DFT results

bilayer CoTe$_2$ | r²SCAN+rVV10 | normal stiffness per unit area: 108 GPa/nm | interlayer sliding stiffness: 25.0 GPa/nm | spacing between the closest atomic planes of the two layers: 2.91 angstrom